DFT results

| Crystal | Symmetry | Theory | Result |
|---|---|---|---|
| tetragonal Tl2PbI2Cl2 | I4/mmm, #139 | r²SCAN shifted to the HSE06 gap+SOC | calculated blueshift of the absorption onset from the bandgap 0.00 eV; direct-transition absorption onset at α = 10 × 10⁴ cm⁻¹ 3.04 eV; direct absorption coefficient at 589 nm 2.7 per μm; ideal solar cell efficiency η (thickness L = 0.5 μm, direct absorption) 21.4 % |
| tetragonal YSc2Ir3 | P4/mmm, #123 | DFT-r2SCAN | cell volume per atom 17.6 Å³/atom |